Computed values

We ran rev-vdW-DF2//r2SCAN+rVV10 on the reaction H(surface) + HI(g) → I(surface) + H2(g) on H-terminated Si(100)-(2×1), one H per dimer atom, after substituting I for 3.4 H per nm² (1.18 nm² supercell) (remark: r2SCAN+rVV10 missed its lab check on metals) and found that its average reaction energy from zero to this coverage is -0.96 eV and its incremental reaction energy, averaged from 1.7 per nm² up to this coverage is -0.97 eV.